Computed values

Crystal  Symmetry  Case  Method  Result
KGaGe (potassium gallium germanide)  P-6m2  -  DFT (r2SCAN)  average volume per atom 27.9 Å^3/atom
GaZrTe (gallium zirconium telluride)  P4/nmm  -  DFT (r2SCAN)  electronic density of states at the Fermi level N(EF) 0.42 per eV per atom
intermetallic MnRh  Cmmm  -  DFT (r2SCAN)  Fermi-level DOS projected onto Mn 3d orbitals (per eV per Mn atom) 0.39; Fermi-level DOS projected onto Rh 4d orbitals (per eV per Rh atom) 0.81
intermetallic Hf₆PtSn₂  P-62m  -  DFT (r2SCAN)  real part of the dielectric function at 633 nm 0.19; dielectric loss factor ε″ at 633 nm wavelength 22
Nb₃Ru₄Ge (niobium ruthenium germanide)  R-3m  -  DFT (r2SCAN)  electric field gradient Vzz at Ge -1.78 ×10²¹ V/m²; Ge-site field-gradient asymmetry parameter 0.00; modulus of the germanium nuclear quadrupole coupling e²Qq/h 8.44 MHz; position of the highest-frequency peak in the germanium NQR spectrum 1.41 MHz
V2WMo2  C2/m  -  DFT (r2SCAN)  unscreened plasma energy of the conduction electrons 5.79 eV; minimum unscreened plasma energy over polarizations 5.47 eV; lowest volume plasmon energy Ep 11.03 eV; −ε1/ε2 at 633 nm 0.05; solar energy absorption of an opaque layer 34 %; visible transmittance T_vis at a film thickness of 10 nm 16 %
CrSbF₁₀  P2₁/c  -  r2SCAN+U+rVV10  K/G 1.42; longitudinal speed of sound 2.93 km s⁻¹; S-wave velocity VS 1.77 km s⁻¹; vm 1.95 km s⁻¹; Debye temperature 248 K; κph,min 0.65 W/mK
Sc₈C₃O₄N  R-3m  -  DFT (r2SCAN)  N 2p electron count per atom (filled states) 4.3; DOS-weighted average of E − EF over occupied N 2p states -4.02 eV
TlNi(CO₃)₂  R-3  -  hybrid DFT (HSE06)  size of the largest magnetic moment inside any nickel atomic sphere 1.74 Bohr magnetons; size of the largest magnetic moment inside any thallium atomic sphere 0.26 Bohr magnetons
Ba2AsSe5  Cm  -  r2SCAN+rVV10  product of resistivity and electron mean free path along the least favourable axis 918 ×10⁻¹⁶ Ω m²
intermetallic NiPt₃Al₄  R3  -  DFT (r2SCAN)  nearest-neighbour Ni–Al distance 2.51 Å; nearest-neighbour Pt–Al distance 2.51 Å
La4NiZn  P21/m  -  DFT (r2SCAN)  on-site magnetic moment m_Zn -0.04 Bohr magnetons
Sc₂Zr₂BiAs (scandium zirconium bismuth arsenide)  I4mm  -  DFT (r2SCAN)  real part of the dielectric function at 633 nm 1.5; dielectric loss factor ε″ at 633 nm wavelength 16
HfPd3In2  Cmmm  -  DFT (r2SCAN)  elastic stiffness constant C44 48.3 GPa; elastic stiffness constant C55 48.5 GPa; elastic stiffness constant C66 32.2 GPa
intermetallic NiAgSn₂  P-3m1  119Sn Mössbauer resonance  DFT (r2SCAN)  chemical isomer shift of tin relative to SnO₂ or CaSnO₃ 1.98 mm/s; ΔEQ(Sn) -0.77 mm/s; electric field gradient Vzz at Sn 9.33 ×10²¹ V/m²; Sn-site field-gradient asymmetry parameter 0.00
Ag2Zr3OF12  R-3m  -  DFT (r2SCAN)  elastic stiffness constant C11 191 GPa; elastic stiffness constant C12 85.8 GPa; elastic stiffness constant C13 45.0 GPa; elastic stiffness constant C33 86.3 GPa; elastic stiffness constant C44 25.3 GPa; elastic stiffness constant C14 -3.2 GPa
intermetallic Ni₄PdPt₃  P4/mmm  -  DFT (r2SCAN)  calculated VBM–CBM gap 0.00 eV
Pd4SnSb3  Imm2  -  DFT (r2SCAN)  avg. Bader charge (Pd) -0.46 e; avg. Bader charge (Sn) 0.67 e; avg. Bader charge (Sb) 0.39 e
Sc3Te2  Pnma  -  DFT (r2SCAN)  avg. Bader charge (Sc) 1.20 e; avg. Bader charge (Te) -1.80 e
Rb₃CuGe₄ (rubidium copper germanide)  Pmmn  -  DFT (r2SCAN)  energy above hull (E_hull) 0.0 meV/atom; cohesive energy 2.94 eV atom⁻¹; mass density 3.96 g cm⁻³
C₁₂H₁₄O₄Zn  Cc  -  r2SCAN+rVV10  avg. Bader charge (Zn) 1.41 e; avg. Bader charge (H) 0.01 e; avg. Bader charge (C) 0.30 e; avg. Bader charge (O) -1.27 e
beta1-NiZn  -  -  DFT (r2SCAN)  color coordinate L* 80; CIE 1976 a* coordinate 0.00; b* 13; C* value in CIELAB color space 13
Ba₃Te₂O₉  P6₃/mmc  -  DFT (r2SCAN)  O 2p electron count per atom (filled states) 5.1; occupied O 2p band centre relative to the VBM -1.86 eV
FrNd(SO₄)₂  P-3  -  DFT (r2SCAN)  m*_DOS (electrons) 1.8 m_0; effective density of states in the conduction band at 300 K 5.9e+19 cm⁻³; energy offset of the second conduction band from the first 0.18 eV; hole effective mass mh* 9.2 m_0; valence-band density-of-states effective mass 15 m_0; Nv at 300 K 1.5e+21 cm⁻³